With r2SCAN, we obtain for Br trapped at a vacancy of Ni in trigonal Al3Ni2 (space group P-3m1) (Br in 7-fold Al coordination) a nearest Br–Al separation of 2.24 Å and a distance from Br to the nearest ideal Ni lattice site (vacant) of 0.61 Å.